1. amorphous HfO2 surface bearing 6.7 OH groups per nm², reaction O-H* + GaCl3 → O-GaCl2* + HCl at a full inhibitor layer of (dimethylamino)trimethylsilane (bound by SiMe3(NMe2) + H* → SiC3H9* + C2H7N; 2.5 per nm²), less one molecule per cell,, cell footprint 1.19 nm²: ωB97M-V//r2SCAN+rVV10 (remark: not checked against measurements; one patch of a glass that a learned potential made) final-state energy with products adsorbed, relative to reactants at infinite separation -1.70 eV, reaction energy from the separated reactants to the separated products -1.38 eV